Computed values

| Compound | System | Functional | Nearest-neighbour distance from the molecule's H to surface Zr [angstrom] | Δz of the precursor's Zr from the undisturbed layer's top heavy atom, positive above it [angstrom] | net Bader charge on the adsorbed molecule [e] |
|---|---|---|---|---|---|
| m-ZrO$_2$($\bar{1}$11) hydroxylated with 4.5 bridging OH nm⁻² | tetrakis(dimethylamido)zirconium adsorbed on a full inhibitor layer of acetic acid (bound by AcOH + OH* → C2H3O2* + H2O; 4.5 per nm²), 1.33 nm² supercell | r²SCAN+rVV10 | 2.74 | 2.3 | 0.03 |